Computed values

Crystal & Space group & Case & Method & Work of adhesion at the interface with Cu(111) calculated with the r2SCAN functional [J m⁻²] & Wetting ratio W$_{ad}$/2γ with Cu(111) (r²SCAN) & r2SCAN interface energy with Cu(111) [J m⁻²] \\
\hline
ScZrN2 & R-3m & partner: Cu(111) & r²SCAN & 1.41 & 0.45 & 1.68 \\